1. AgCuHgGeTe4 [I-4], Cd substituting for Hg, 1 in 5: PBEsol+D3(BJ) (remark: doubtful: it includes the strain energy of another functional's geometry) substitution energy -0.3 eV
2. Ag2KRb3Sb2 [Pm], point defect Te_Sb (site 2 of 2), 1 out of 8: DFT (PBEsol) (remark: doubtful) net spin moment of the cell 0.121 μB, largest spin moment on one atom 0.004 μB
3. HNa3Te [P6_3/mmc], point defect P_Te, 1 out of 6: HSE06 hybrid DFT (remark: doubtful: it includes the strain energy of another functional's geometry) substitution energy 3.3 eV
4. Al6AsP5 [R3]: HSE06 hybrid DFT median energy of the optical transitions 5.688 eV